PET-OMat-S (machine-learned potential) predicts that Al4RuCo4Ni in P4/mmm has an atomic volume of 12 Å³ per atom. M06-2X gives Al$_2$AsGa$_4$Sb$_5$ in #5 (-0.5% biaxial strain in the (001) plane) a theoretical E$_g$ of 3.3 eV. MACE-MPA-0 (machine-learned potential) gives As$_2$P$_3$TeY$_6$ in #12 a formation energy from the elements of -1.6 eV per atom. HISS gives NiSbV in #194 a theoretical E$_g$ of 0.0 eV. revTPSS predicts that Hf4TiBN4 in I4/m has a formation energy from the elements of -1.6 eV per atom. GGA-PBEsol gives Ge$_8$TaV$_3$ in #71 an atomic volume of 15 Å³ per atom. BEEF-vdW gives ordered Sn$_2$Te$_{2.5}$S$_{0.5}$ in #12 (remark: doubtful: it includes the strain energy of another functional's geometry) a formation energy from the elements of -0.2 eV per atom. r2SCAN meta-GGA predicts that InLuSr$_2$Te$_4$ in #10 has a polycrystalline shear modulus in the Voigt-Reuss-Hill approximation of 22.35 GPa, a Hill-averaged Young's modulus of 55.69 GPa, a VRH Poisson's ratio of 0.245, an isotropic aggregate V$_P$ of 3.382 km/s, a shear sound speed (polycrystalline) of 1.964 km/s and a Debye temperature Θ$_D$ from the average sound velocity of 198.5 K. r2SCAN meta-GGA gives La4Pd3Rh in P-1 (-1% biaxial strain in the (001) plane) a density of states within about 0.4 eV of the Fermi energy of 0.686 states/eV per atom, a ΔE vs. the undeformed cell of 1.197 meV atom⁻¹ and an average in-plane normal stress (+ tensile, − compressive) of -0.835 GPa. HSE06 hybrid DFT gives ordered Si$_{0.2}$Ge$_{0.8}$ in #166 (at 1.5 GPa) an atomic volume of 22 Å³ per atom. r2SCAN meta-GGA gives Al$_4$Nb$_2$Zr in #139 a D$_{calc}$ of 5.213 g/cc, a mean distance to the closest neighbouring atom of 2.689 Å, a unit cell dimension a of 6.732 Å, a cell parameter along the c axis of 5.412 Å and an average of the 10 shortest interatomic distances from the Nb site of 2.771 Å. HSE06 hybrid DFT predicts that AgAl$_3$Cu$_3$ in #1 (P1 order with 42% unlike pairs) (remark: doubtful: it includes the strain energy of another functional's geometry) has a formation energy from the elements of -0.1 eV per atom. PET-OMat-S (machine-learned potential) predicts that Cs3RuO4 in I4/mmm has a lowest optical phonon frequency at Γ (imaginary shown as negative) of -92.13 cm⁻¹. PET-OMAD-S (machine-learned potential) gives NaSbSeTe in #160 a C$_{44}$ of 16.98 GPa, a VRH Poisson's ratio of 0.279, an isotropic aggregate V$_P$ of 3.209 km/s, a shear sound speed (polycrystalline) of 1.778 km/s and a Debye temperature Θ$_D$ from the average sound velocity of 193.6 K. GGA-PBEsol gives Au$_2$SbSn in #227 an energy per atom referenced to the R$\bar{3}$m atomic arrangement of 0.740 meV atom⁻¹. HSE06+D3 predicts that GeSe2 in P21/c has an average of the 4 shortest interatomic distances from the Ge site of 2.364 Å. SevenNet-l3i5 (machine-learned potential) gives Ba$_2$O$_3$Zn in #164 (remark: without LO-TO splitting) a maximum zone-center phonon frequency (no LO-TO splitting) of 397 cm⁻¹. rMS-RPBEl gives Mo$_6$PbSn in #123 an atomic volume of 17 Å³ per atom. Stillinger-Weber (force field) gives SeTe$_2$Zn$_3$ in #119 a polycrystalline shear modulus in the Voigt-Reuss-Hill approximation of 27.21 GPa, a Hill-averaged Young's modulus of 71.84 GPa, a C$_{11}$ of 108.8 GPa, a C$_{12}$ of 42.88 GPa, a C$_{13}$ of 51.55 GPa and a C$_{33}$ of 90.73 GPa. optB88-vdW predicts that MoN$_2$Nb in #187 has a lowest optical phonon frequency at Γ (imaginary shown as negative) of 173.4 cm⁻¹. r²SCAN+rVV10 gives La5Pb2O12 in C2/m a formation energy from the elements of -2.8 eV per atom. r2SCAN meta-GGA predicts that Nb$_3$Si$_2$Sn$_2$Zr in #187 (remark: doubtful) has a density of states within about 0.4 eV of the Fermi energy of 0.479 states/eV per atom. SevenNet-0+D3(BJ) (machine-learned potential) predicts that CaY2ZrO6 in R3 (+2.25% shear strain between [0001] and [11-20]) has a ΔE vs. the undeformed cell of 1.283 meV atom⁻¹ and a τ of 1.288 GPa. SevenNet-l3i5 (machine-learned potential) gives S$_4$Zr$_5$ in #87 (+0.75% biaxial strain in the (001) plane) a ΔE vs. the undeformed cell of 1.244 meV atom⁻¹ and an average in-plane normal stress (+ tensile, − compressive) of 1.241 GPa.